Computed values

HISS run on tetragonal ScPtAg in I4mm finished: calculated E_g = 0.00 eV
hybrid DFT (HSE06) run on monoclinic BiInTe₃ in P2₁/m finished: calculated E_g = 0.84 eV
hybrid DFT (HSE06) run on orthorhombic KRb₃Cl₄F₄ in Amm2 finished: calculated E_g = 4.56 eV
LDA+SOC run on trigonal RbNaAsH in P3m1, constrained to the CsNaAsH lattice finished: calculated E_g = 0.23 eV
mBEEF run on rhombohedral BSe in R3̄m, biaxial ε_∥ = +1.6%, (0001) plane finished: calculated E_g = 2.19 eV
DFT (r2SCAN) run on monoclinic NaRbBi₂Se₄ in C2, constrained to the NaRbBi₂S₄ lattice finished: calculated E_g = 1.23 eV
rVV10 run on tetragonal BeSe in P4/nmm finished: calculated E_g = 2.63 eV [measured: BeSe (F-43m): band gap 4.2 eV]
hybrid DFT (HSE06) run on monoclinic AuAsTe₄ in C2/m, 6 GPa finished: calculated E_g = 0.00 eV
DFT (LDA) run on half-Heusler ZrCoAs, biaxial ε_∥ = +1.2%, (001) plane finished: calculated E_g = 1.21 eV
hybrid DFT (HSE06) run on rhombohedral LaPtNiZn in R3m finished: calculated E_g = 0.00 eV
optB86b-vdW run on tetragonal ScZn₂Al in P4/mmm finished: calculated E_g = 0.00 eV
GAM run on rhombohedral NaGeCl₃ in R3c, biaxial ε_∥ = +0.75%, (0001) plane finished: calculated E_g = 3.72 eV